DFT results

formula, space group, case, functional, remark, result, observed
CsZn2BO3Cl2, R32, "neutral Cs vacancy, 36-atom cell", hybrid DFT (HSE06), -, calculated largest energy gap near the Fermi level 5.541 eV; calculated gap between the highest occupied and lowest unoccupied levels 0.158 eV; net spin magnetisation per cell 1 μ_B; largest local spin magnetic moment μ_spin 0.105 μ_B, -
cubic Zr₃HfP₄, #221, "V_Zr× center, 32 atoms per supercell", HISS, -, density of states N(E) averaged over approximately E_F ± 0.4 eV 0.357 states/eV per atom, -
orthorhombic Ni₄PtCo₂, #44, "(010) surface plane, 3.5 Å thick", DFT (PBEsol), -, density of states N(E) averaged over approximately E_F ± 0.2 eV 1.503 states/eV per atom; spin polarisation of the electronic states near the Fermi level -73.77 %; largest local spin magnetic moment μ_spin 1.967 μ_B, -
tetragonal Cu₂ZrSi₂, #139, "(100) surface plane, 11.2 Å thick", MVS, -, vacuum work function 4.78 eV, -
Ba4AgZn, P4/mmm, "Pd substituting for Ag, 11.1% Pd", hybrid DFT (HSE06), -, density of states N(E) averaged over approximately E_F ± 0.4 eV 0.905 states/eV per atom, -
orthorhombic MnMo₄B₂Si, #69, "B_Si× center, 32 atoms per supercell", DFT (PBEsol), not the ground state, average outward movement of the atoms coordinating the defect site -0.062 angstrom; largest displacement of a host atom 0.093 angstrom, -
InNbO4, P2/c, -, DFT (r2SCAN), -, E_f -2.56 eV/atom, -
η-Ni₃Ti, #194, "(0001) surface plane, 14.4 Å thick", DFT (r2SCAN), -, vacuum work function 5.07 eV, -
Mg2CdZnSe4, Cm, -, DFT (LDA), -, directionally averaged hole effective mass (harmonic mean) 0.351 m₀, -
trigonal TiTa₂SiC₄, #156, "(112̄0) surface plane, 4.9 Å thick", PET-OMAD-S (machine-learned potential), -, E_surf 2.13 J/m², -
rhombohedral Cu₂Ni₃Ru₂, #166, "(112̄0) surface plane, 3.9 Å thick", DFT (PBEsol), -, magnetic moment 0.24 μB per atom, -
tetragonal AlZn₄Sr₂Ge₃, #115, "V_Zn× center (site 1 of 3), 30-atom host supercell, chemical potentials taken from the elemental phases", r2SCAN+SOC, doubtful: it includes the strain energy of another functional's geometry, defect formation energy 0.98 eV, -
WC-type molybdenum mononitride, #187, -, DFT (LDA), -, density of states N(E) averaged over approximately E_F ± 0.4 eV 0.558 states/eV per atom, -
cubic AlNiGe, #216, "(110) surface plane, 5.9 Å thick", hybrid DFT (HSE06), -, density of states N(E) averaged over approximately E_F ± 0.2 eV 0.297 states/eV per atom, -
hexagonal Rh₃Ru₄, #176, -, DFT (LDA), -, density of states N(E) averaged over approximately E_F ± 0.4 eV 1.028 states/eV per atom, -
monoclinic Ge₃Sn₃Si₂, #8, -, DFT (LDA), doubtful: it includes the strain energy of another functional's geometry, E_f 0.06 eV/atom, -
orthorhombic In₂Ni₄LaCa, #25, -, DFT (r2SCAN), -, unit-cell parameter a 4.056 angstrom; unit cell dimension b 5.190 angstrom; unit cell dimension c 7.091 angstrom, -
orthorhombic IrSr₂Ge, #38, "(110) surface plane, 9.5 Å thick", r2SCAN+SOC, -, vacuum work function 2.96 eV, -
cubic SrSiS₃, #221, -, DFT (r2SCAN), -, unit-cell parameter a 4.654 angstrom; density 3.491 g/cm3; average distance from each atom to its closest neighbor 2.520 angstrom; average distance d_avg from Si to the 6 nearest atoms 2.327 angstrom, -
Ba2La2Co4O11, Pmmm, "neutral O vacancy (site 4 of 6), 38-atom cell, from the pure elements", DFT (r2SCAN), doubtful, defect formation energy 2.48 eV, -
chalcopyrite ZnSnP2, I-42d, "Ni substituting for Sn, 1 in 10", DFT (r2SCAN), -, calculated largest energy gap near the Fermi level 0.700 eV; calculated gap between the highest occupied and lowest unoccupied levels 0.000 eV, "undoped ZnSnP2 (I-42d): band gap 1.66 eV (298 K, direct)"
orthorhombic LaBaSiGe, #36, -, DFT (r2SCAN), -, average distance d_avg from Ge to the 2 nearest atoms 2.535 angstrom, -
CdPd3O4, Pm-3n, "neutral Cd interstitial, 32-atom cell", r2SCAN+rVV10, -, density of states N(E) averaged over approximately E_F ± 0.4 eV 0.213 states/eV per atom, -
monoclinic BiSb₃Te₃, #12, "Cl_Te center (next to 3 Bi and 3 Sb), 1 out of 18", PET-MAD-S 1.6+D3(BJ) (machine-learned potential), -, substitution energy -0.73 eV, -